First-principles data

Task: estimate the rev-vdW-DF2 result for the surface reaction Ta(cyclo[CCHCHCHCH])(CO)4(ads) → Ta(CO)4(ads) + cyclo[CCHCHCHCH](ads) on Al3Ta(110) (Al termination).
Answer: length of the breaking Ta-C bond in the transition state 3.14 Å, transition-state imaginary-mode wavenumber with immobile slab atoms, sign dropped 82 cm⁻¹, transition-state net Bader charge of the adsorbate -3.64 e and ZPVE correction to the forward barrier height -0.02 eV

Task: estimate the PW6B95-D3(BJ)//ωB97X-D3(BJ) result for the gas-phase reaction between Ga(CH3)3 and OH yielding Ga(CH2)(CH3)2 and H2O by abstraction.
Answer: enthalpy of reaction at 298 K -72.7 kJ mol⁻¹

Q: What does optB88-vdW//rev-vdW-DF2 give for the bond-breaking step that turns adsorbed AlH(CH3)2Br into adsorbed AlH(CH3)2 plus bromine adatom on Al/Sc-terminated Al3Sc(111) (remark: this method puts whole depositions too far uphill)?
A: The reaction energy for separately adsorbed reactants and products is -0.10 eV.

Task: estimate the PBE0-D3(BJ)//ωB97X-D3(BJ) result for the gas-phase dissociative electron attachment e⁻ + GeCl3(OSiMe3) → GeCl3 + OSiMe3⁻ (remark: not checked against measurements).
Answer: thermochemical onset at 0 K 1.49 eV